Ta$_3$Nb$_3$AsP$_5$ (No. 1), point defect V$_{Ta}^{0}$ (next to 2 As and 4 P), 48-atom supercell, referenced to the pure elements by PBEsol → defect formation energy 4.02 eV
Hf$_8$Ga$_2$C$_3$N$_3$ (No. 164), point defect C$_{i}^{0}$, 48-atom supercell, referenced to the pure elements by r2SCAN+D3(BJ)-ATM → defect formation energy 2.01 eV
InGa$_2$Al$_3$Sb$_6$ (No. 8), point defect H$_{i}^{0}$, 36-atom supercell, referenced to the pure elements by PBEsol (remark: doubtful) → defect formation energy 1.19 eV
SnGe$_2$SSe$_2$ (No. 156), point defect Se$_{Sn}^{0}$ (next to 3 S and 3 Se), 36-atom supercell, referenced to the pure elements by r2SCAN → defect formation energy 0.65 eV
Ti$_3$Sn (No. 223), point defect V$_{Ti}^{0}$, in the tin-rich limit, using a cell of 32 atoms by HSE06 (remark: doubtful: it includes the strain energy of another functional's geometry) → defect formation energy 0.98 eV
AgZn$_2$GaO$_4$ (No. 121), point defect Ga$_{Ag}^{0}$, 32-atom supercell, referenced to the pure elements by vdW-DF-C09 (remark: doubtful: it includes the strain energy of another functional's geometry) → defect formation energy -1.10 eV
Ta$_7$W$_5$ (No. 65), point defect Ta$_{W}^{0}$ (next to 8 Ta), in the tungsten-rich limit, using a cell of 24 atoms by HSE06 (remark: doubtful: it includes the strain energy of another functional's geometry) → defect formation energy 0.48 eV
Ga$_7$PAs$_2$Sb$_4$ (No. 44), point defect V$_{Ga}^{0}$ (site 6 of 7), 28-atom supercell, referenced to the pure elements by vdW-DF-C09 (remark: doubtful: it includes the strain energy of another functional's geometry) → defect formation energy 2.94 eV
NbW3S3Se5 (Pm), neutral Nb interstitial, 24-atom cell, from the pure elements by MS-PBEl (remark: doubtful: it includes the strain energy of another functional's geometry) → defect formation energy 1.34 eV
Sr$_4$Ca$_3$Au$_2$ (No. 12), point defect N$_{i}^{0}$, 27-atom supercell, referenced to the pure elements by r2SCAN+SOC (remark: doubtful: it includes the strain energy of another functional's geometry) → defect formation energy -1.78 eV
Ta$_2$Mo (No. 139), point defect H$_{i}^{0}$, in the tantalum-rich limit, using a cell of 27 atoms by PET-OMat-S (machine-learned potential) → defect formation energy -0.33 eV
BiInTe$_3$ (No. 2), point defect V$_{Bi}^{0}$, 30-atom supercell, referenced to the pure elements by rVV10 → defect formation energy 1.09 eV
Ca2Pt4AuSn3 (P-4m2), neutral Pt vacancy (site 1 of 3), 30-atom cell, from the pure elements by r2SCAN+rVV10 → defect formation energy 1.41 eV
Pt$_2$NiCu$_5$ (No. 55), point defect Pt$_{Ni}^{0}$, 32-atom supercell, referenced to the pure elements by PBEsol → defect formation energy -0.07 eV
Ag$_6$Cu$_5$Al (No. 38), point defect V$_{Ag}^{0}$ (next to 6 Ag and 6 Cu), 36-atom supercell, referenced to the pure elements by LDA (remark: doubtful: it includes the strain energy of another functional's geometry) → defect formation energy 1.36 eV
MgRuNiGa (No. 216), point defect Ni$_{Ga}^{0}$, 32-atom supercell, referenced to the pure elements by r2SCAN (remark: doubtful) → defect formation energy 1.94 eV
Pb4Cd2Se5Te (P-3m1), neutral Pb vacancy (site 2 of 2), 36-atom cell, from the pure elements by vdW-DF3-opt2 (remark: doubtful: it includes the strain energy of another functional's geometry) → defect formation energy 2.06 eV
Zr$_2$Br$_5$Cl (No. 38), point defect V$_{Cl}^{0}$, 32-atom supercell, referenced to the pure elements by r2SCAN+D3(BJ) → defect formation energy 4.59 eV
KMnCl$_3$ (No. 2), point defect V$_{Cl}^{0}$ (site 1 of 3), 30-atom supercell, referenced to the pure elements by PBEsol → defect formation energy 3.61 eV
Cd$_2$Zn$_3$SSe$_4$ (No. 5), point defect Zn$_{Cd}^{0}$, 40-atom supercell, referenced to the pure elements by PET-MAD-S 1.6+D3(BJ) (machine-learned potential) → defect formation energy -0.20 eV
In$_2$Al$_2$NP$_3$ (No. 25), point defect N$_{P}^{0}$ (site 1 of 2), 32-atom supercell, referenced to the pure elements by LDA (remark: doubtful: it includes the strain energy of another functional's geometry) → defect formation energy 0.08 eV
Ga$_8$TeSe$_3$S$_4$ (No. 6), point defect V$_{Se}^{0}$ (site 1 of 3), 32-atom supercell, referenced to the pure elements by r2SCAN+D3(BJ) → defect formation energy 3.33 eV
Ti3CoAl8 (P2/m), neutral Al vacancy (site 3 of 5), 24-atom cell, from the pure elements by r2SCAN+rVV10 → defect formation energy 2.10 eV
Chevrel-phase YMo6S8 (R-3), neutral S vacancy (next to 4 Mo), 30-atom cell, from the pure elements by LDA (remark: doubtful: it includes the strain energy of another functional's geometry) → defect formation energy 4.12 eV